formula; case; theory; remark; result
Cu(111) (clean surface); P atom (bonded to 3 N, and to Cu of the surface) of intact adsorbed P(NMe2)3, surface coverage 1.14 nm⁻²; RPBE ΔSCF on r2SCAN+rVV10 geometries; its lab check passed, but had no case like this; P 2p3/2 binding energy (referenced to the Fermi level, calibrated to one measured line) 131.97 eV
bare NiSi (010) substrate (Pnma axes, b < a, c); P atom (bonded to 3 Cl, and to 2 Si of the surface) of intact adsorbed PCl3, surface coverage 0.89 nm⁻²; r2SCAN ΔSCF on r2SCAN+rVV10 geometries; "its lab check passed, but had no case like this; the thin slab distorts; the surface is metastable, as it has a lower form; at best metastable, as a reacted form is lower"; P 2p3/2 binding energy (referenced to the Fermi level, calibrated to one measured line) 130.97 eV
clean monoclinic ZrO₂(-111) surface; P atom (bonded to 3 H, and to Zr of the surface) of intact adsorbed PH3, surface coverage 0.75 nm⁻²; r2SCAN ΔSCF on r2SCAN+rVV10 geometries; its lab check passed, but had no case like this; P 2p3/2 core-level binding energy (CLBE, from the surface's pre-adsorption vacuum level, aligned to one measured peak) 136.51 eV